Calculated properties

Formula  Case  Functional  Remark  Energy of reaction with all species adsorbed separately [eV]
the reaction NiCl2* → NiCl* + Cl* on Al/Ni-terminated NiAl(110) precovered with 22.4 Ni per nm²  0.94 nm² cell  optB88-vdW//rev-vdW-DF2  this method puts whole depositions too far uphill; the surface itself rearranges; the layer rearranges into a higher form than its reference, and a lower one may exist; an adsorbed state may be short-lived; the layer rearranges into a lower form than its reference  -0.27
breakdown of CH$_{3}$C already adsorbed on rhodium (100) into CH$_{3}$* and adsorbed C  -  RPBE//rev-vdW-DF2  not checked against measurements  0.30